Simulation summary

When the band of the wag of BH2 bonded to Ge and Si (one mode per cell) at the reacting site after the step B2H6(g) → BH3* + BH3(g) (at the two atoms of one dimer (bare Si and bare Ge)) on Si(001)-2×1 with adsorbed H on all spectator sites (2.4 nm² cell) is calculated with PBEsol (remark: not checked against measurements; the product may have lower forms; rough, from few k-points), the integrated IR absorption intensity per cell, summed over both in-plane polarisations is 29 km/mol.